DFT results

Calculations on Ir2 Ni3 (I4/mmm, no. 139) with rev-vdW-DF2+SOC yield a calculated bandgap energy of 0.00 eV. Calculations on Cu1 Ni1 P4 U2 (P-4m2, no. 115) (1 + 1 superlattice) with PBEsol yield a calculated bandgap energy of 0.00 eV. Calculations on As1 Cu1 Mg1 P1 Y1 (P3m1, no. 156) (1 + 1 superlattice) with WC yield a calculated bandgap energy of 0.27 eV. With PBEsol, we obtain for Cd2 Pb4 S3 Se3 (Pmmm, no. 47) (1 + 1 superlattice) a calculated bandgap energy of 0.20 eV.